First-principles data

NbRu2Si [#225], (110) face by r²SCAN => workfunction 4.34 eV
Ti2Be2Ga [P4/mbm], (210) surface by r²SCAN => workfunction 4.65 eV